Compound & Symmetry & Case & Theory & Remark & E$_{form}$ [eV] \\
\hline
BiSnCuCo & P3m1 & neutral $\mathrm{Bi_{i}}$, 36-atom supercell, referenced to the pure elements & DFT-HSE06 & doubtful: it includes the strain energy of another functional's geometry & 1.81 \\
SnCoLa$_5$ & P4/mmm & neutral $\mathrm{V_{Sn}}$, 28-atom supercell, referenced to the pure elements & DFT-HSE06 & doubtful: it includes the strain energy of another functional's geometry & 3.54 \\
Al$_3$Ru$_8$Ti$_5$ & P2/m & neutral $\mathrm{Ru_{Ti}}$ (next to 1 Al, 8 Ru and 5 Ti), 32-atom supercell, referenced to the pure elements & rev-vdW-DF2 & doubtful: it includes the strain energy of another functional's geometry & 2.66 \\
W$_2$VB$_2$ & P4/mbm & neutral $\mathrm{Vac_{W}}$, 30-atom supercell, referenced to the pure elements & SG4 & doubtful: it includes the strain energy of another functional's geometry & 3.53 \\
LaIr2Ga2 & I4/mmm & neutral La-on-Ga antisite, 25-atom cell, from the pure elements & DFT-HSE06 & doubtful: it includes the strain energy of another functional's geometry & 2.31 \\
Pt$_{14}$CoMo & P4/mmm & neutral $\mathrm{V_{Pt}}$ (site 4 of 5), 32-atom supercell, referenced to the pure elements & DFT-r2SCAN & doubtful & 1.32 \\
GeSi11C2 & Cm & neutral C vacancy (site 1 of 2), 28-atom cell, from the pure elements & DFT-HSE06 & doubtful: it includes the strain energy of another functional's geometry & 1.06 \\
SnAg$_2$Ba$_5$ & Fmmm & neutral $\mathrm{V_{Ba}}$ (site 1 of 3), 32-atom supercell, referenced to the pure elements & PET-OMAD-S (machine-learned potential) & - & 0.60 \\
SnRbCl$_2$I & P$\bar{1}$ & neutral $\mathrm{V_{Cl}}$, 30-atom supercell, referenced to the pure elements & DFT-PBEsol & - & 2.59 \\
AlGa$_3$In$_2$As$_6$ & Pmm2 & neutral $\mathrm{In_{Al}}$, 48-atom supercell, referenced to the pure elements & DFT-PBEsol & - & 0.55 \\
Al$_3$In$_4$P$_6$As & P1 & neutral $\mathrm{As_{P}}$ (site 3 of 6), 28-atom supercell, referenced to the pure elements & DFT-r2SCAN & - & 0.13 \\
Al$_3$CuPd$_2$ & P$\bar{3}$m1 & neutral $\mathrm{V_{Al}}$ (14-fold site), 36-atom supercell, referenced to the pure elements & DFT-PBEsol & doubtful & 1.45 \\
Ga$_6$As$_5$Sb & Pmm2 & neutral $\mathrm{Ga_{i}}$, 24-atom supercell, referenced to the pure elements & AM05 & doubtful: it includes the strain energy of another functional's geometry & 2.08 \\
ordered In$_{0.8}$Ga$_{0.2}$As$_{0.2}$Sb$_{0.8}$ & R3m & neutral $\mathrm{As_{i}}$, 30-atom supercell, referenced to the pure elements & DFT-r2SCAN & - & 2.19 \\
In$_2$Ba$_2$O$_5$ & C2/c & neutral $\mathrm{V_{Ba}}$ (site 2 of 2), 36-atom supercell, referenced to the pure elements & vdW-DF2 & doubtful: it includes the strain energy of another functional's geometry & 8.03 \\
PaCs$_2$F$_7$ & C2/c & neutral $\mathrm{Li_{i}}$, 40-atom supercell, referenced to the pure elements & SevenNet-0 (machine-learned potential) & - & -1.37 \\
ordered Sn$_{0.5}$Ge$_{0.5}$ & Cm & neutral $\mathrm{V_{Ge}}$ (next to 2 Ge and 2 Sn), in the tin-rich limit, using a cell of 36 atoms & DFT (LDA) & doubtful: it includes the strain energy of another functional's geometry & 1.60 \\
Pt$_3$HfMg$_2$ & P$\bar{3}$m1 & neutral $\mathrm{V_{Mg}}$ (next to 3 Hf, 3 Mg and 8 Pt), 36-atom supercell, referenced to the pure elements & DFT-r2SCAN & - & 2.44 \\
ordered Hf$_{0.75}$Ti$_{0.25}$Se$_2$ & R$\bar{3}$m & neutral $\mathrm{O_{i}}$, 24-atom supercell, referenced to the pure elements & vdW-DF-cx & doubtful: it includes the strain energy of another functional's geometry & -1.77 \\
Ca3STe2 & P-3m1 & neutral Ca interstitial, 24-atom cell, from the pure elements & DFT-r2SCAN & - & 3.49 \\
In4Ga3AlAs8 & Pm & neutral Ga vacancy (site 1 of 3), 32-atom cell, from the pure elements & DFT-PBEsol & - & 3.03 \\
Bi$_3$In$_3$Zr$_{10}$ & P$\bar{6}$2m & neutral $\mathrm{V_{Zr}}$ (8-fold site), 32-atom supercell, referenced to the pure elements & DFT-PBEsol & - & 1.76 \\
MgCd5Te6 & P2 & neutral Cd-on-Te antisite (next to 4 Cd), 24-atom cell, from the pure elements & DFT-r2SCAN & - & 3.09 \\
Sc$_2$Sr$_2$BaO$_6$ & I4/mmm & neutral $\mathrm{Sc_{Sr}}$, 33-atom supercell, referenced to the pure elements & MACE-MPA-0 (machine-learned potential) & - & -0.12 \\
In$_8$N$_5$P$_3$ & Pm & neutral $\mathrm{V_{In}}$ (site 2 of 8), 32-atom supercell, referenced to the pure elements & DFT-r2SCAN & doubtful: a label or description may not fit the structure that was computed & 3.02 \\
ordered Sr$_{0.5}$Ca$_{0.5}$Ga$_2$O$_4$ & Imm2 & neutral $\mathrm{O_{i}}$, 28-atom supercell, referenced to the pure elements & DFT-HSE06 & - & 1.32 \\
Ni$_9$PdPt$_2$ & P4/mmm & neutral $\mathrm{V_{Pd}}$, 48-atom supercell, referenced to the pure elements & DFT-PBEsol & - & 1.84 \\
Ag$_4$PdSr & P$\bar{6}$m2 & neutral $\mathrm{V_{Sr}}$, 36-atom supercell, referenced to the pure elements & DFT-PBEsol & - & 3.39 \\
gamma-brass In$_4$Ag$_9$ & - & neutral $\mathrm{Ag_{In}}$ (9-fold site), in the silver-rich limit, using a cell of 52 atoms & DFT-r2SCAN & doubtful & -0.20 \\
ordered ScSe$_{0.25}$S$_{0.75}$ & Cmmm & neutral $\mathrm{S_{Se}}$, 32-atom supercell, referenced to the pure elements & DFT-PBEsol & - & -0.57 \\
Sn$_2$CdS$_3$ & Imm2 & neutral $\mathrm{V_{Cd}}$, 30-atom supercell, referenced to the pure elements & r2SCAN+rVV10 & - & 1.90 \\
CuGeAsSe & R3m & neutral $\mathrm{Cu_{As}}$, 28-atom supercell, referenced to the pure elements & optPBE-vdW & doubtful: it includes the strain energy of another functional's geometry & 0.68 \\